Calculated properties

cubic Nb6GeSb in Pm-3, #200, 1 + 1 superlattice
functional: PBEsol+SOC
density of states within about 0.4 eV of the Fermi level: 1.023 states/eV per atom